First-principles data

- PbCsI$_{3}$ in Pm$\bar{3}$m: DFT-r2SCAN hole mass (harmonic mean over directions) 0.152 m_e